First-principles data

C2H2 adsorbed on Al/Cu-terminated θ-CuAl2(101) was studied in r2SCAN+rVV10//rev-vdW-DF2 (remark: the same calculation in rev-vdW-DF2 missed its lab check), where its adsorption energy (negative values indicate binding) equals -2.24 eV and its energy of formation from CH<sub>4</sub>(g) and H<sub>2</sub>(g) equals 2.67 eV.

ScCl3 adsorbed on Al/Sc-terminated Al3Sc(111) precovered with 5.2 C2H5 per nm² (1.16 nm² cell) was studied in rev-vdW-DF2 (remark: this method missed its lab check on clean surfaces; it binds differently on the clean surface), where its adsorption energy difference from the bare surface (positive if weaker) equals 1.74 eV.

Within r2SCAN on r2SCAN+rVV10 geometries, intact adsorbed SiH3(NMe2) on clean Mo(110) (θ = 0.89 nm⁻²) (remark: at best metastable, as a reacted form is lower) is found to have a work function (WF) of the surface with the adsorbed species of 4.02 eV.

NbN (No. 225) ([100] tensile test at a constant confining pressure of 8 GPa, other stresses relaxed, stress and strain measured from the hydrostatically compressed state) was studied in RPBE (remark: in r2SCAN the structure is unstable, or nearly so, even before it's strained), where its true tensile stress σ at ε = 1% equals 6.15 GPa, its true tensile stress σ at ε = 2.5% equals 13.6 GPa, its true tensile stress σ at ε = 5% equals 22.4 GPa, its true tensile stress σ at ε = 7.5% equals 27.3 GPa, its true tensile stress σ at ε = 10% equals 30.1 GPa and its true tensile stress σ at ε = 12.5% equals 31.1 GPa.